Simulation summary

ordered Hf<sub>0.4</sub>Ti<sub>0.6</sub>N (space group C2/m, no. 12) (-1.6% equibiaxial strain in (001)) was studied in SevenNet-0 (machine-learned potential), where its energy relative to the unstrained cell equals 7.478 meV/atom and its mean in-plane stress, positive in tension equals -7.184 GPa.

Within DFT-PBE, a sheet of BiIn<sub>2</sub>SbTe<sub>6</sub> (+1% uniaxial strain along the shortest lattice vector) (remark: doubtful) is found to have an electron affinity of 5.17 eV.

CoNi2Ru (space group Cmmm) was studied in DFT-PBE, where its mean Fermi velocity equals 2.593 10⁵ m/s, its spin polarisation near the Fermi level equals -36.70 %, its largest spin moment on one atom equals 1.808 μB, its Drude plasma energy (mean over directions) equals 5.769 eV and its resistivity times mean free path, ρλ (mean over directions) equals 5.699 10⁻¹⁶ Ω m².

Within DFT-PBEsol, a sheet of ordered W<sub>0.25</sub>Mo<sub>0.75</sub>S<sub>2</sub> is found to have a hole mass (harmonic mean over directions) of 0.527 m_e.

Within DFT-PBE, ordered In<sub>0.5</sub>Al<sub>0.5</sub>Bi (space group P3m1, no. 156) is found to have a shear modulus (Hill average) of 16.64 GPa, a Young's modulus (Hill average) of 42.96 GPa, an elastic constant C11 of 57.55 GPa, an elastic constant C12 of 25.82 GPa, an elastic constant C13 of 17.75 GPa and an elastic constant C33 of 69.75 GPa.

Within DFT-PBEsol, K<sub>2</sub>PdC<sub>2</sub> (space group P-3m1, no. 164) (-2.25% biaxial strain in (10-10), no Poisson relaxation) is found to have a lowest optical phonon at the zone centre (negative if imaginary) of 55.08 cm⁻¹.

Ta<sub>2</sub>ZnSi (space group Pmmm, no. 47) was studied in RPBE, where its density of states within about 0.2 eV of the Fermi level equals 0.455 states/eV per atom.

HfZrTi2O8 (space group C222) (+0.75% biaxial strain in the (001) plane) was studied in PET-OMat-S (machine-learned potential), where its energy relative to the unstrained cell equals 0.911 meV/atom and its mean in-plane stress, positive in tension equals 1.473 GPa.

ScCuTe<sub>2</sub> (space group P3m1, no. 156) ([11-20] axis strained by +2%, remaining dimensions unchanged) was studied in GW (G0W0 from PBE), where its theoretical smallest direct gap equals 1.570 eV.

Mn<sub>6</sub>AgZnN<sub>2</sub> (space group P4/mmm, no. 123) (uniaxially strained by +2.4% along [100]) was studied in DFT-PBEsol, where its lattice constant c equals 7.661 Å, its density equals 7.990 g/cm³, its mean distance to the nearest neighbour equals 2.043 Å, its shortest distance from Mn to its first shell of neighbours equals 1.873 Å, its longest distance from Mn to its first shell of neighbours equals 1.935 Å and its mean transverse strain equals -0.647 %.

Within DFT-PBE, ordered ZnS<sub>0.5</sub>Se<sub>0.5</sub> (space group R3m, no. 160) is found to have an energy relative to the P3m1 structure of -1.22 meV/atom.

LiFeNO<sub>4</sub> (space group Pnma, no. 62) was studied in DFT-PBEsol (remark: not the ground state), where its formation energy equals -0.80 eV per atom.

Within PBE+D3(BJ), MoSeTe (space group R3m, no. 160) is found to have a volume of 21.9 Å³ per atom.

Within DFT-PBEsol, TiO2 (space group P3221) (remark: without LO-TO splitting) is found to have a highest zone-center phonon of 975 cm⁻¹. In the lab, TiO2 (rutile, P42/mnm) shows a highest zone-centre phonon of 826 cm⁻¹ (single crystal, B2g mode).

Hf2SiGe (space group C2/m) (on the lattice of Ti2SiGe) was studied in DFT-PBEsol, where its density of states within about 0.2 eV of the Fermi level equals 0.280 states/eV per atom and its mean Fermi velocity equals 6.098 10⁵ m/s.

Ti<sub>2</sub>NbVSi<sub>8</sub> (space group C222, no. 21) (sheared by +4.5% between the [010] and [100] axes) was studied in DFT-PBEsol, where its theoretical band gap equals 0.00 eV.

Within DFT-PBEsol, In<sub>2</sub>Sn (space group Fm-3m, no. 225) (same cell size and shape as Mg<sub>2</sub>Sn) (remark: doubtful) is found to have a density of states within about 0.2 eV of the Fermi level of 0.203 states/eV per atom.

Within PW91, ordered In<sub>0.25</sub>Ga<sub>0.25</sub>Al<sub>0.5</sub>P (space group P-4m2, no. 115) is found to have a theoretical band gap of 1.59 eV.

Within DFT-PBEsol, FeCoPt<sub>2</sub> (space group Fm-3m, no. 225) (remark: not the ground state) is found to have a theoretical band gap of 0.00 eV.

ordered In<sub>0.75</sub>Ga<sub>0.25</sub>Se (space group P3m1, no. 156) was studied in PBEsol+D3 (remark: without LO-TO splitting), where its highest zone-center phonon equals 269 cm⁻¹.

Within DFT-PBEsol, Na<sub>2</sub>SnAs<sub>2</sub> (space group Ibam, no. 72) is found to have a theoretical band gap of 0.66 eV.

ordered ScSe<sub>0.75</sub>S<sub>0.25</sub> (space group Pm-3m, no. 221) was studied in DFT-r2SCAN (remark: doubtful), where its density of states within about 0.2 eV of the Fermi level equals 0.532 states/eV per atom.

ordered Si<sub>0.5</sub>Sn<sub>0.5</sub> (space group I-4m2, no. 119) was studied in DFT-r2SCAN, where its density of states within about 0.2 eV of the Fermi level equals 0.376 states/eV per atom and its mean Fermi velocity equals 12.88 10⁵ m/s.

Within DFT-PBEsol, Si5C4Ge (space group R3m) (remark: doubtful) is found to have a density of states within about 0.2 eV of the Fermi level of 0.130 states/eV per atom.